{"compound": "P1 Rh1 Ti1", "space_group": "Pnma", "system": "at the lattice parameters of ZrRhP", "method": "r2SCAN+SOC", "computed bandgap energy [eV]": 0.00}
{"compound": "Co7 In1", "space_group": "Fm-3m", "method": "GGA-PBEsol", "computed bandgap energy [eV]": 0.00}